Simulation summary

compound	theory	remark	result
amorphous 60.4HfO2–15.7Al2O3–10.1La2O3–13.8TiO2 (mol%)	r2SCAN+rVV10	a learned potential made the glass; this method failed its lab check; its conductivities tend to be low	Allen-Feldman thermal conductivity (100 K) 0.369 W/(m K); Allen-Feldman thermal conductivity (150 K) 0.519 W/(m K); Allen-Feldman thermal conductivity (200 K) 0.636 W/(m K); Allen-Feldman thermal conductivity (250 K) 0.723 W/(m K); Allen-Feldman thermal conductivity (400 K) 0.867 W/(m K); Allen-Feldman thermal conductivity (500 K) 0.912 W/(m K)
amorphous 59Al2O3–41La2O3 (mol%)	r2SCAN+rVV10	a learned potential made the glass; this method failed its lab check; its conductivities tend to be low	Allen-Feldman thermal conductivity (600 K) 0.968 W/(m K)
amorphous 63HfO2–19.9Al2O3–17.1Ta2O5 (mol%)	r2SCAN+rVV10	a learned potential made the glass; this method failed its lab check; its conductivities tend to be low	Allen-Feldman thermal conductivity (600 K) 0.966 W/(m K)
amorphous 37.7SnO2–18.2In2O3–32.5ZrO2–11.7Ga2O3 (mol%)	r2SCAN+rVV10	a learned potential made the glass; this method failed its lab check; its conductivities tend to be low	Allen-Feldman thermal conductivity (600 K) 1.01 W/(m K)
amorphous 40.3ZnO–19.5Ga2O3–14.8In2O3–25.5ZrO2 (mol%)	r2SCAN+rVV10	a learned potential made the glass; this method failed its lab check; its conductivities tend to be low	Allen-Feldman thermal conductivity (100 K) 0.466 W/(m K); Allen-Feldman thermal conductivity (150 K) 0.617 W/(m K); Allen-Feldman thermal conductivity (200 K) 0.719 W/(m K); Allen-Feldman thermal conductivity (250 K) 0.789 W/(m K); Allen-Feldman thermal conductivity (400 K) 0.898 W/(m K); Allen-Feldman thermal conductivity (500 K) 0.930 W/(m K)
amorphous Si0.68Al0.32O0.439N0.934	r2SCAN+rVV10	a learned potential made the glass; this method failed its lab check; its conductivities tend to be low	Allen-Feldman thermal conductivity (100 K) 0.488 W/(m K); Allen-Feldman thermal conductivity (150 K) 0.781 W/(m K); Allen-Feldman thermal conductivity (200 K) 1.01 W/(m K); Allen-Feldman thermal conductivity (250 K) 1.17 W/(m K); Allen-Feldman thermal conductivity (400 K) 1.47 W/(m K); Allen-Feldman thermal conductivity (500 K) 1.58 W/(m K)
amorphous Ge40Te36Se24	r2SCAN+rVV10	a learned potential made the glass; this method failed its lab check; its conductivities tend to be low	Allen-Feldman thermal conductivity (100 K) 0.142 W/(m K); Allen-Feldman thermal conductivity (150 K) 0.148 W/(m K); Allen-Feldman thermal conductivity (200 K) 0.151 W/(m K); Allen-Feldman thermal conductivity (250 K) 0.152 W/(m K); Allen-Feldman thermal conductivity (400 K) 0.154 W/(m K); Allen-Feldman thermal conductivity (500 K) 0.154 W/(m K)
amorphous Si89C6N5 (density 2.272 g/cm³)	r2SCAN+rVV10	a learned potential made the glass; this method failed its lab check; its conductivities tend to be low	Allen-Feldman thermal conductivity (100 K) 0.432 W/(m K); Allen-Feldman thermal conductivity (150 K) 0.574 W/(m K); Allen-Feldman thermal conductivity (200 K) 0.654 W/(m K); Allen-Feldman thermal conductivity (250 K) 0.702 W/(m K); Allen-Feldman thermal conductivity (400 K) 0.763 W/(m K); Allen-Feldman thermal conductivity (500 K) 0.780 W/(m K)
amorphous Ge35Sb21S31Te13	r2SCAN+rVV10	a learned potential made the glass; this method failed its lab check; its conductivities tend to be low	Allen-Feldman thermal conductivity (100 K) 0.159 W/(m K); Allen-Feldman thermal conductivity (150 K) 0.169 W/(m K); Allen-Feldman thermal conductivity (200 K) 0.174 W/(m K); Allen-Feldman thermal conductivity (250 K) 0.176 W/(m K); Allen-Feldman thermal conductivity (400 K) 0.179 W/(m K); Allen-Feldman thermal conductivity (500 K) 0.179 W/(m K)
amorphous SiO0.762N0.825	r2SCAN+rVV10	a learned potential made the glass; this method failed its lab check; its conductivities tend to be low	Allen-Feldman thermal conductivity (600 K) 1.49 W/(m K)
amorphous Al73Hf27 oxynitride with 17% N	r2SCAN+rVV10	a learned potential made the glass; this method failed its lab check; its conductivities tend to be low	Allen-Feldman thermal conductivity (100 K) 0.386 W/(m K); Allen-Feldman thermal conductivity (150 K) 0.605 W/(m K); Allen-Feldman thermal conductivity (200 K) 0.780 W/(m K); Allen-Feldman thermal conductivity (250 K) 0.913 W/(m K); Allen-Feldman thermal conductivity (400 K) 1.14 W/(m K); Allen-Feldman thermal conductivity (500 K) 1.22 W/(m K)
amorphous In65Ge22Hf13 oxide	r2SCAN+rVV10	a learned potential made the glass; this method failed its lab check; its conductivities tend to be low	Allen-Feldman thermal conductivity (100 K) 0.424 W/(m K); Allen-Feldman thermal conductivity (150 K) 0.551 W/(m K); Allen-Feldman thermal conductivity (200 K) 0.638 W/(m K); Allen-Feldman thermal conductivity (250 K) 0.698 W/(m K); Allen-Feldman thermal conductivity (400 K) 0.791 W/(m K); Allen-Feldman thermal conductivity (500 K) 0.819 W/(m K)